DFT results

Compound  Case  Method  Remark  Result
clean (0001) surface of ruthenium  reaction Ru(dmbd)(CO)3 → Ru(dmbd)(CO)2* + CO* (Ru(dmbd)(CO)3 = tricarbonyl(2,3-dimethylbutadiene)ruthenium) at a full inhibitor layer of acetic acid (bound by AcOH → C2H3O2* + ½ H2; 7.6 per nm²), less one molecule per cell,, lateral cell area: 1.57 nm²  rev-vdW-DF2//r²SCAN+rVV10  not checked against measurements; a spectator ligand has slipped on or left its metal; the inhibitors move aside, over an unknown barrier  energy of the adsorbed products relative to the separated reactants 1.34 eV
the reaction NBN* → BN* + N* on Rh(211)  -  optB88-vdW//rev-vdW-DF2  not checked against measurements  ΔE<sub>rxn</sub> (species adsorbed separately) -0.52 eV
the reaction H2* + Cl* → HCl* + H* on Mo(110) precovered with 5.3 Cl per nm²  1.12 nm² cell  optB88-vdW//rev-vdW-DF2  not checked against measurements; the layer rearranges into a higher form than its reference, and a lower one may exist; an adsorbed state may be short-lived  ΔE<sub>rxn</sub> (species adsorbed separately) 0.90 eV
amorphous HfO2 with 6.7 F per nm²  reaction F* + BuSH → SBu* + HF (BuSH = butanethiol), 1.19 nm² cell  r²SCAN+rVV10  not checked against measurements; one patch of a glass that a learned potential made; other bonds change too; the slab has a lower form  energy of the adsorbed products relative to the separated reactants -0.67 eV; overall reaction energy, separated reactants to separated products 0.52 eV; byproduct desorption energy, E<sub>des</sub> 1.19 eV
CHNH<sub>2</sub>(ads) → NH<sub>2</sub>(ads) + CH(ads) on CoSi<sub>2</sub>(111) with Si termination  -  optB88-vdW//rev-vdW-DF2  not checked against measurements  ΔE<sub>rxn</sub> (species adsorbed separately) -0.15 eV
the reaction SiBr* + H* → HBr* + Si* on Si/Ti-terminated C54-TiSi2(131) (axes a < b < c)  -  optB88-vdW//rev-vdW-DF2  not checked against measurements  ΔE<sub>rxn</sub> (species adsorbed separately) 0.79 eV
breakdown of CH<sub>3</sub>N(C)CH<sub>2</sub> already adsorbed on copper (111) into CH<sub>3</sub>NC* and CH<sub>2</sub>*  -  r²SCAN+rVV10//rev-vdW-DF2  not checked against measurements  ΔE<sub>rxn</sub> (species adsorbed separately) -0.20 eV
(10-10)-oriented GaN with one Ga–OH bond per surface Ga and one N–H bond per surface N  etch step *Ga + *OH + HBr(g) → *Ga-Br + H2O(g) (HBr turning OH into H2O), periodic slab with a lateral area of 0.99 nm²  r²SCAN+rVV10  not checked against measurements  overall reaction energy (isolated reactants to isolated products) -0.70 eV; reaction energy from separated reactants to adsorbed products -1.44 eV; energy required to desorb the volatile reaction product 0.74 eV
amorphous Si3N4 with 4.3 NH2 and 4.3 NH per nm²  reaction MeSH → SMe* + H* (by S-H scission, opening one of the surface's Si-N bonds; MeSH = methanethiol), 1.16 nm² cell  optB88-vdW//r²SCAN+rVV10  not checked against measurements; its edge-sharing tetrahedra may be unusually reactive; one patch of a glass that a learned potential made; the slab has a lower form  energy of the adsorbed products relative to the separated reactants -0.55 eV
the reaction Hf(N(CH3)2)2N* + H* → Hf(N(CH3)2)N* + HN(CH3)2* on Hf/N-terminated HfN(100)  -  r²SCAN+rVV10//rev-vdW-DF2  this method puts whole depositions too far uphill; the program warned about an electronic state  ΔE<sub>rxn</sub> (species adsorbed separately) 1.78 eV
OH-terminated amorphous Al<sub>2</sub>O<sub>3</sub> (7.2 OH nm⁻²)  reaction [C2H3O2]* + Mo(C6H6)2 → [C2H3O2]Mo(C6H6)* + C6H6 at a full inhibitor layer of acetic acid (bound by AcOH + OH* → C2H3O2* + H2O; 5.4 per nm²), less one molecule per cell,, lateral cell area: 1.11 nm²  optB88-vdW//r²SCAN+rVV10  not checked against measurements; a structure isn't fully relaxed; one patch of a glass that a learned potential made; the reference layer relaxed to a lower form; the slab has a lower form  overall reaction energy, separated reactants to separated products 0.82 eV
surface dissociation step Co(C<sub>2</sub>H<sub>5</sub>)Cl* + * → Co(C<sub>2</sub>H<sub>4</sub>)Cl* + H* on Al/Co-terminated CoAl(110)  -  RPBE//rev-vdW-DF2  this method puts whole depositions too far uphill; the program warned about an electronic state  ΔE<sub>rxn</sub> (species adsorbed separately) 0.05 eV